Simulation summary

| Formula | Space group | Functional | ΔH_f [eV per atom] |
|---|---|---|---|
| Pt3Zn5 | Cmmm | MACE-MPA-0 (machine-learned potential) | -0.46 |